Simulation summary

rhombohedral SrLa<sub>2</sub>SnO<sub>6</sub> (R3) was studied in HSE06 hybrid DFT, where its computed largest energy gap near the Fermi level equals 5.108 eV and its computed occupied-unoccupied gap equals 5.108 eV.
Within r2SCAN meta-GGA, trigonal TaCrN (P31m) is found to have a cell parameter a of 5.066 Å, a lattice constant c of 4.637 Å, a density of 11.94 g/cc, a mean nearest-neighbour (NN) spacing of 2.000 Å and a minimum interatomic distance of 1.906 Å.
Within HSE06 hybrid DFT, a neutral bismuth interstitial in orthorhombic Cs<sub>4</sub>Ag<sub>2</sub>PBi (Amm2) (pure-element reservoirs, 32-atom supercell) (remark: doubtful: it includes the strain energy of another functional's geometry) is found to have a defect formation energy of 1.36 eV.
Within GGA-PBEsol, a (110) surface slab of Sr<sub>2</sub>Cu (≈8 Å thick, Cu → Au substitution at the outermost Cu sites) is found to have a work function φ of 2.63 eV.
Within r2SCAN meta-GGA, a (11-20) slab of rhombohedral VHf<sub>2</sub>TaC<sub>4</sub> (R-3m) (t<sub>film</sub> = 6.3 Å) is found to have a surface energy per unit area of 3.39 J m-2.
rhombohedral Pd<sub>3</sub>Zn<sub>2</sub>Al<sub>2</sub> (R-3m) was studied in MACE-MPA-0 (machine-learned potential) (remark: without LO-TO splitting), where its highest optical phonon frequency at Γ equals 285 cm^-1.
Within HSE06 hybrid DFT, a (11-20) slab of trigonal HfTaCN (P3m1) (t<sub>film</sub> = 4.6 Å) (remark: doubtful: it includes the strain energy of another functional's geometry) is found to have a surface energy per unit area of 3.29 J m-2.
Within BEEF-vdW, Zn substituting for Co in Mg2CrCo3S8 (R-3m) (1 in 6) (remark: not the ground state; doubtful: the moment doesn't fit the electron count, so bands are partly filled on this k-mesh) is found to have a total magnetic moment per cell of 5.223 Bohr magnetons and a largest atomic spin magnetic moment of 2.769 Bohr magnetons.
A neutral nitrogen vacancy (site 2 of 7) in orthorhombic Sc<sub>4</sub>In<sub>2</sub>AlN<sub>7</sub> (Imm2) (pure-element reservoirs, 28-atom supercell) was studied in DFT-LDA (remark: doubtful: it includes the strain energy of another functional's geometry), where its defect formation energy equals 3.36 eV.
Ru substituting for Co (site 4 of 7) in Co7Ni2Cu (P3m1) (14.3% Ru) was studied in PBEsol+SOC, where its electronic DOS in a window of about ±0.4 eV centered on the Fermi energy equals 1.099 states/eV per atom, its total magnetic moment per cell equals 10.59 Bohr magnetons, its largest atomic spin magnetic moment equals 1.674 Bohr magnetons and its largest absolute orbital contribution to an atom's magnetic moment equals 0.082 Bohr magnetons.
Within HISS, a (010) slab of monoclinic TiCoNi<sub>4</sub>Al<sub>4</sub> (Cm) (t<sub>film</sub> = 6.1 Å) is found to have a work function φ of 4.83 eV.
Within HISS, a (010) slab of double perovskite LiLa<sub>2</sub>NbO<sub>6</sub> (t<sub>film</sub> = 5.8 Å) is found to have a computed electronic band gap of 5.29 eV.
Within optB88-vdW, a neutral Pd-on-Sn antisite (5-fold site) in Ba2ScPd4Sn3 (P-4m2) (30-atom cell, from the pure elements) (remark: doubtful: it includes the strain energy of another functional's geometry) is found to have a defect formation energy of 0.76 eV.
monoclinic Pd<sub>2</sub>InSb (P2<sub>1</sub>/c) was studied in vdW-DF3-opt1, where its electronic DOS in a window of about ±0.4 eV centered on the Fermi energy equals 0.307 states/eV per atom.
Within HSE06 hybrid DFT, a (010) slab of orthorhombic IrPdSi<sub>2</sub> (Pmc2<sub>1</sub>) (t<sub>film</sub> = 12.1 Å) is found to have a computed electronic band gap of 0.00 eV.
Ag substituting for Ta in Ta2O5 (Cmmm) (1 in 8) was studied in GGA-PBEsol, where its energy of substitution equals 13.36 eV.
Within DFT-LDA, a (100) slab of tetragonal RbSrSb (P4/nmm) (t<sub>film</sub> = 5.6 Å) (remark: doubtful: it includes the strain energy of another functional's geometry) is found to have a surface energy per unit area of 0.33 J m-2.
Within r2SCAN meta-GGA, rhombohedral Cu<sub>6</sub>Se<sub>3</sub>SCl<sub>4</sub> (R3) is found to have a density of 4.338 g/cc, a mean nearest-neighbour (NN) spacing of 2.257 Å, a cell parameter a of 11.95 Å, a lattice constant c of 7.353 Å, a mean interatomic distance between selenium and its 3 nearest neighbouring atoms of 2.287 Å and a mean interatomic distance between sulfur and its 3 nearest neighbouring atoms of 2.151 Å.
Within r2SCAN meta-GGA, a (110) surface slab of MgY<sub>2</sub>Au (≈8 Å thick, Au → Pd substitution at the outermost Au sites) is found to have a computed electronic band gap of 0.00 eV.
Within EV93, a free-standing 2D crystal of orthorhombic SnO (Pca2<sub>1</sub>) (thickness 1 layer) is found to have an orientationally averaged effective hole mass (harmonic average) of 0.977 mₑ.
A (0001) surface slab of CoCu<sub>4</sub> (t<sub>film</sub> ≈ 10 Å, surface ∥ parent {111}_cubic) was studied in HSE06 hybrid DFT, where its work function φ equals 4.68 eV.
Within HSE06 hybrid DFT, tetragonal CrPd<sub>5</sub>P (P4/mmm) (remark: doubtful: the cells may be in different spin or electronic states, so their differences needn't come from the stated change) is found to have an electronic DOS in a window of about ±0.4 eV centered on the Fermi energy of 0.312 states/eV per atom, a spin polarization P close to the Fermi level of 44.07 % and a largest atomic spin magnetic moment of 3.813 Bohr magnetons.
Within PET-MAD-S 1.6 (machine-learned potential), HfWN2 (P-6) is found to have a C44 of 182.1 GPa and a Poisson's ratio from the Hill-averaged bulk and shear moduli of 0.264.
A neutral copper-on-palladium antisite (5-fold site) in tetragonal La<sub>2</sub>Pd<sub>3</sub>CuAl<sub>4</sub> (P-4m2) (pure-element reservoirs, 30-atom supercell) was studied in GGA-PBEsol, where its defect formation energy equals 1.19 eV.
Within r2SCAN meta-GGA, EuI2 (Pnma) is found to have a net magnetic moment μ of 2.33 μB/atom.
Within r²SCAN+D3(BJ), a (10-11) slab of hexagonal BaGa<sub>3</sub> (P6<sub>3</sub>/mmc) (t<sub>film</sub> = 14.5 Å) (remark: doubtful: it includes the strain energy of another functional's geometry) is found to have a surface energy per unit area of 0.74 J m-2.
Within MS0, bismuth incorporated on the phosphorus sublattice in orthorhombic K<sub>2</sub>AuP (Cmcm) (sublattice concentration 1/8) (remark: doubtful: it includes the strain energy of another functional's geometry) is found to have an energy of substitution of 0.55 eV.
Within MACE-MPA-0 (machine-learned potential), Sc4Ir2Si (R-3m) is found to have a Voigt–Reuss–Hill shear modulus of 30.49 GPa, a polycrystalline Young's modulus (Hill) of 83.45 GPa, a C11 of 143.8 GPa, a C12 of 101.9 GPa, a C13 of 86.52 GPa and a C33 of 124.1 GPa.
rhombohedral NaScS<sub>2</sub> (R-3m) was studied in SevenNet-l3i5 (machine-learned potential), where its formation enthalpy equals -1.76 eV per atom.
monoclinic KAuBr<sub>3</sub> (C2/m) was studied in PET-OMat-S+D3(BJ) (machine-learned potential), where its wavenumber of the lowest-lying optical phonon at the Brillouin zone centre (negative if imaginary) equals 27.97 cm^-1.
A (100) slab of orthorhombic Zr<sub>3</sub>B<sub>4</sub> (Immm) (t<sub>film</sub> = 8.0 Å) was studied in HSEsol, where its computed electronic band gap equals 0.00 eV.
Within HSE06 hybrid DFT, aluminum incorporated on the silicon sublattice (site 2 of 2) in hexagonal Mg<sub>2</sub>Si (P-62m) (sublattice concentration 1/18) is found to have an energy of substitution of 0.59 eV.